First-principles data

crystal, space group, system, theory, result
triclinic Cu5SbAsO10, "P1, triclinic", -, MACE-MPA-0 (machine-learned potential), volume 12.7 Å3/atom
hexagonal tungsten molybdenum nitride (W2MoN3), "P-6m2, hexagonal", "neutral W_Mo defect, 24-atom simulation cell", PBEsol, average DOS within approximately ±0.4 eV of the Fermi level 0.470 states/eV per atom
TiVCN, P4/mmm, "(110) surface, 8.3 Å film", r2SCAN, average nearest-neighbor distance 2.008 angstrom; slab thickness between the outermost nuclei 6.425 angstrom; minimum nearest-neighbour distance 1.896 angstrom
monoclinic cobalt platinum nickel silicide (Co2PtNi3Si6), "Pm, monoclinic", "Pd_Ni defect (site 1 of 3), 8.33% Pd-doped", PBE, "a 5.685 angstrom; cell parameter along the b axis 3.301 angstrom; c-axis length 7.838 angstrom; doped-site bond distance d_avg, averaged over the 11 nearest neighbours 2.672 angstrom; change in average atomic volume 0.974 %"